Formula	Symmetry	Theory	Result
copper arsenate	P-1	r²SCAN	mean Bader basin volume (Cu) 10.7 Å³; mean Bader basin volume (As) 7.5 Å³; mean Bader basin volume (O) 13.4 Å³
Nb2V3Ru	R-3m	r²SCAN	mean Bader basin volume (Nb) 16.2 Å³; mean Bader basin volume (V) 12.6 Å³; mean Bader basin volume (Ru) 20.9 Å³